We ran DFT-PBEsol on the point defect V_Te[0] in a sheet of TeAsCl (36-atom supercell) (remark: doubtful) and found that its valence band maximum below the vacuum level is 6.12 eV. We ran DFT-HSE06 on AuCuGe4P4 (space group P2/c) (remark: doubtful: it includes the strain energy of another functional's geometry) and found that its enthalpy of formation is 0.19 eV per atom. We ran r2SCAN+D3(BJ)-ATM+SOC on a nanosheet of BiSb5Se6Te3 (space group No. 8) (1L nanosheet) (remark: doubtful: it includes the strain energy of another functional's geometry) and found that its enthalpy of formation is -0.14 eV per atom. We ran PET-OMat-S (machine-learned potential) on the point defect Pd_Rh in RhPtCu6 (space group No. 123) (1/4 substitution) and found that its energy of substitution is -0.61 eV. We ran DFT-PBEsol on a (10-10)-oriented Rb2LiRhBr6 surface (space group No. 164) (18.9-Å-thick slab) and found that its surface energy per unit area is 0.10 J/m². We ran DFT-HSE06 on the point defect Hf_Ca in CaCuPtGe2 (space group No. 119) (1/5 substitution) and found that its density of states N(E) averaged over approximately E_F ± 0.4 eV is 0.343 states/eV per atom. We ran r2SCAN+rVV10 on a (11-20)-oriented Ag2PbMnCl6 surface (space group No. 148) (13.3-Å-thick slab) and found that its magnetic moment per atom is 0.50 μB per atom. When a film with its surfaces parallel to the (110) planes of Al2Se3 (≈7 Å thick, Se → Te substitution at the outermost Se sites) is calculated with DFT-HSE06, the valence band maximum below the vacuum level is 6.20 eV. We ran BEEF-vdW on the point defect Si_P in Na3MgHP2O8 (space group No. 2) (1/6 substitution) and found that its total magnetic moment per cell is 1 Bohr magnetons and its largest local spin magnetic moment μ_spin is 0.452 Bohr magnetons. We ran HSE12 on a (1 1 0)-oriented V5Mo4Rh surface (space group No. 123) (6.4-Å-thick slab) (remark: doubtful: it includes the strain energy of another functional's geometry) and found that its surface energy per unit area is 3.14 J/m². As measured, undoped LaGaO3 (orthorhombic perovskite, Pnma) has a band gap of 4.4 eV. When the point defect Nb_La in orthorhombic LaGaO3 (space group No. 62) (1/8 substitution) is calculated with HISS (remark: doubtful), the calculated maximum bandgap in the neighbourhood of the Fermi energy is 3.005 eV. When the point defect Mg_In in Zr6AgIn (space group No. 200) (1/4 substitution) is calculated with vdW-DF2 (remark: doubtful: it includes the strain energy of another functional's geometry), the energy of substitution is 0.59 eV. When Ba2CdSb2 (space group Ibam) is calculated with SOGGA (remark: doubtful: it includes the strain energy of another functional's geometry), the enthalpy of formation is -0.83 eV per atom. We ran DFT-PBEsol on Mn2CoNi12 (space group No. 12) and found that its density of states N(E) averaged over approximately E_F ± 0.4 eV is 1.505 states/eV per atom, its spin polarization around the Fermi energy is -32.56 %, its largest local spin magnetic moment μ_spin is 2.056 Bohr magnetons and its excess enthalpy over a mechanical mixture of R-3m CoNi4 and R-3m MnNi4 is 5.373 meV/atom. We ran PET-OMat-S (machine-learned potential) on the point defect V_Si[0] (next to 8 Mo and 2 Si) in Mo9NiSi6 (space group No. 5) (32-atom host supercell, chemical potentials taken from the elemental phases) and found that its energy of formation is 2.51 eV. We ran DFT (LDA) on Sr8SnPbO12 (space group No. 148) and found that its cell volume per atom is 15.0 Å³ per atom. When HgMg2Se2Te (space group No. 156) is calculated with PET-OMat-S (machine-learned potential), the cell volume per atom is 30.3 Å³ per atom. We ran MS1 on a (1 1 0)-oriented MnCoPtGa surface (space group No. 216) (8.4-Å-thick slab) (remark: doubtful: it includes the strain energy of another functional's geometry) and found that its surface energy per unit area is 1.88 J/m². We ran TPSS on Al substituting for Sc in YSc2N3 (space group P-3m1) (1 in 8) and found that its density of states N(E) averaged over approximately E_F ± 0.4 eV is 0.031 states/eV per atom. When the point defect Cs_Ba in Ba2AuAg3Sn4 (space group No. 21) (1/6 substitution) is calculated with r2SCAN+D3(BJ)-ATM (remark: doubtful: it includes the strain energy of another functional's geometry), the energy of substitution is 2.18 eV. When La2Pd6Al (space group No. 166) is calculated with DFT-r2SCAN, the enthalpy of formation is -0.91 eV per atom. When Sr2CuO3 (space group No. 71) is calculated with DFT-r2SCAN, the enthalpy of formation is -2.34 eV per atom. We ran SOGGA11 on La2Pd3RuGe4 (space group No. 115) and found that its density of states N(E) averaged over approximately E_F ± 0.4 eV is 0.497 states/eV per atom. When LiTiP2O7 (space group P21) is calculated with DFT-PBEsol, the largest local spin magnetic moment μ_spin is 0.735 Bohr magnetons.